{"compound": "amorphous InGaZnO4 generated with a cooling rate of 270 K/ps", "system": "O atom (bonded to 3 In and 1 Ga; 3.12 Å from the defect) at interstitial H (charge -1; as a hydroxyl; nearest metals Zn at 2.6 Å, In at 2.7 Å, In at 2.7 Å, In at 2.7 Å and In at 2.9 Å)", "method": "HSE06 on r²SCAN geometries", "remark": "such values missed their lab check; a learned potential made the glass; it may ionize in a larger cell; metals trap two of the electrons, and in HSE06 such forms are almost never as stable as charge +1", "¹⁷O quadrupolar coupling constant C_Q [MHz]": 3.02}